Crystal & Case & Theory & Remark & Infrared intensity gained (per cell, as that of one line of the same height) [km/mol] \\
\hline
clean (2 × 1) Si(001) surface & gain peak (mostly the symmetric B-H stretch of BH2 bonded to C and Si) in the infrared difference spectrum (after less before, reacting groups only, field normal to the surface, 20 cm-1 line width) of the step BH3(g) → BH2* + H* (at the two atoms of one dimer (bare Si and bare C)), 2.4 nm² cell & r2SCAN+rVV10 & not checked against measurements; the product may have lower forms & 26 \\
hydroxylated (101) face of α-cristobalite SiO$_{2}$ with 4.9 OH nm⁻² present as single silanols & gain peak (mostly the umbrella of CH3 bonded to Al; the higher in wavenumber of 2 such) in the infrared difference spectrum (after less before, reacting groups only, field normal to the surface, 20 cm-1 line width) of the step O-SiMe3* + [AlMe2(OiPr)]2 → O-Al2Me3(OiPr)2* + SiMe4 (earlier: SiMe3(NMe2) binds at O-H and loses NMe2 as HNMe2), 1.6 nm² cell & r2SCAN+rVV10 & not checked against measurements; the product may have lower forms & 44 \\